Computed values

Task: estimate the HSE12 result for a neutral Ag vacancy in Sr-Mg-Ag compound SrMg3Ag2 [P6/mmm] (36 atoms/cell).
Answer: density of states within about 0.4 eV of the Fermi level 0.437 states/eV per atom

Q: What does r2SCAN+D3(BJ) give for V2Mo2S4TeSe3 [Pm]?
A: The density of states within about 0.4 eV of the Fermi level is 0.229 states/eV per atom, the spin polarisation near the Fermi level is -37.75 % and the largest spin moment on one atom is 1.009 μB.

Q: What does BLYP give for Ba-site Rb in Ba-Ti-Bi compound BaTiBi3 [P6_3/mmc] (1/6 substitution)?
A: The density of states within about 0.4 eV of the Fermi level is 0.656 states/eV per atom.

Q: What does r²SCAN give for Ta5CdS12 (tantalum cadmium sulfide) [P31m] (intermediate defect pair)?
A: The density of states within about 0.4 eV of the Fermi level is 0.319 states/eV per atom.

Q: What does r²SCAN give for Zn-site In in Ca-Zn-Ga compound CaZn2Ga3 [P6/mmm] (1/12 substitution)?
A: The density of states within about 0.4 eV of the Fermi level is 0.330 states/eV per atom.

Task: estimate the HSE06 result for the Mo-Rh compound MoRh4 [I4/mmm].
Answer: density of states within about 0.4 eV of the Fermi level 0.717 states/eV per atom

Task: estimate the r2SCAN+rVV10 result for V2SnO6 (vanadium tin oxide) [P-31m].
Answer: density of states within about 0.4 eV of the Fermi level 0.416 states/eV per atom, spin polarisation near the Fermi level 99.10 % and largest spin moment on one atom 1.002 μB

Q: What does LDA give for Ta17RuC9 [R3m]?
A: The density of states within about 0.4 eV of the Fermi level is 0.357 states/eV per atom.

Task: estimate the r²SCAN result for Mg substituting for In (6-fold site) in Ni2AgIn [P-3m1] (1 in 9).
Answer: density of states within about 0.4 eV of the Fermi level 0.813 states/eV per atom

Task: estimate the r²SCAN result for neutral antisite Sn on the Au sublattice (next to 1 Ag, 6 In and 1 Sn) in Ag-In-Au-Sn compound AgIn6Au5Sn3 [P1] (30 atoms/cell).
Answer: density of states within about 0.4 eV of the Fermi level 0.319 states/eV per atom

Q: What does LDA give for Zn-site Al in Y2Ni3ZnGe4 (yttrium nickel zinc germanide) [P-4m2] (1/4 substitution)?
A: The density of states within about 0.4 eV of the Fermi level is 0.408 states/eV per atom.

Task: estimate the HSE06 result for Hf2CoSi2 (hafnium cobalt silicide) [C2/m].
Answer: density of states within about 0.4 eV of the Fermi level 0.421 states/eV per atom

Q: What does r²SCAN give for a neutral Al vacancy in Cr-Al compound CrAl [P4/nmm] (32 atoms/cell)?
A: The density of states within about 0.4 eV of the Fermi level is 0.617 states/eV per atom.

Q: What does r2SCAN+rVV10 give for Hf-site Y (6-fold site) in Hf3Ni4Si4 (hafnium nickel silicide) [Immm] (1/9 substitution)?
A: The density of states within about 0.4 eV of the Fermi level is 0.375 states/eV per atom.

Task: estimate the rVV10 result for a neutral S vacancy (site 1 of 4) in Ti2WMoS8 (titanium tungsten molybdenum sulfide) [Imm2] (24 atoms/cell) (remark: doubtful: the average over energy may be far from the value at the Fermi level itself, and can even change the other way).
Answer: density of states within about 0.4 eV of the Fermi level 0.406 states/eV per atom

Task: estimate the optPBE-vdW result for the Ti-Mn-Rh compound Ti4Mn3Rh [Pmmm].
Answer: density of states within about 0.4 eV of the Fermi level 0.890 states/eV per atom, spin polarisation near the Fermi level -29.11 % and largest spin moment on one atom 0.571 μB

Q: What does WC give for the Mg-La-Y compound Mg5La2Y [C2/m]?
A: The density of states within about 0.4 eV of the Fermi level is 0.853 states/eV per atom.

Q: What does AM05 give for the Co-Ni compound Co7Ni5 [Pmm2]?
A: The density of states within about 0.4 eV of the Fermi level is 1.194 states/eV per atom, the spin polarisation near the Fermi level is -62.67 % and the largest spin moment on one atom is 1.632 μB.

Q: What does r2SCAN+rVV10 give for neutral antisite vanadium on the Mn sublattice in V-W-Mn compound V4W3Mn [P4/mmm] (32 atoms/cell)?
A: The density of states within about 0.4 eV of the Fermi level is 0.759 states/eV per atom.

Q: What does optB86b-vdW give for the Pt-Al compound Pt7Al [Fm-3m]?
A: The density of states within about 0.4 eV of the Fermi level is 0.993 states/eV per atom.

Task: estimate the BLYP result for Cu substituting for Ni in NiP2 [Pnnm] (1 in 8).
Answer: density of states within about 0.4 eV of the Fermi level 0.295 states/eV per atom

Q: What does r2SCAN+rVV10 give for Mo substituting for Nb (site 2 of 2) in HfNb2V3N6 [P3m1] (1 in 8)?
A: The density of states within about 0.4 eV of the Fermi level is 0.341 states/eV per atom.

Q: What does PBEsol give for a neutral Hf vacancy in Hf-V-Fe compound Hf2V3Fe [R-3m] (24 atoms/cell)?
A: The density of states within about 0.4 eV of the Fermi level is 1.239 states/eV per atom.

Task: estimate the r²SCAN result for Al-site Pb in Y-Sc-Al compound YSc2Al [P4mm] (1/8 substitution).
Answer: density of states within about 0.4 eV of the Fermi level 1.140 states/eV per atom